A complex of Mn substituting for Ga and Li substituting for Ga in wurtzite gallium nitride (P63mc, No. 186) (charge 0, Cs symmetry, local vibrational mode: the 6th highest of 7, mostly of atoms other than the defect's Li, in a phonon gap) was studied in DFT-r2SCAN (remark: its lab check passed, but had no case like this), where its vibrational frequency in the harmonic approximation equals 393 cm-1 and its harmonic frequency ω with nitrogen-15 substituted for one nitrogen-14 atom at a distance of 2.21 Å from the defect's lithium equals 384 cm-1.
An O atom (neighbours Ga at 1.79 Å (which has 4 O), Ga at 1.82 Å (5 O)) in amorphous Ga2O3 (defect-free, quenched sample 6, 1 eV broadening, energy scale calibrated to ZnO's measured peak) was studied in LAK with a full core hole on r²SCAN geometries (remark: not checked against measurements; a learned potential made the glass), where its O K-edge XAS cross section at the maximum of the sole peak equals 1.02 Mb.